crystal	space group	system	method	remark	result
Al1 Pd1 Rh1 Zn1	No. 216	-	r2SCAN+rVV10	-	average DOS within approximately ±0.2 eV of the Fermi level 0.407 states/eV per atom; mean magnitude of the group velocity on the Fermi surface 5.663 10⁵ m/s
Cu2 Mg3 Se5	No. 166	-	HSE06	-	V/N 19 Å³ per atom
Ag2 Fe1 S4 Sn1	No. 42	-	TM	-	magnetic moment per atom 0.0 μB/atom
Ag1 B1 S2	No. 15	-3% (001) biaxial strain, out-of-plane dimension fixed	r2SCAN+D3(BJ)	doubtful: it relaxed to a cell whose proportions differ from the given one's by over 8%	frequency of the lowest Γ-point optical mode (negative values denote imaginary frequencies) -33.31 1/cm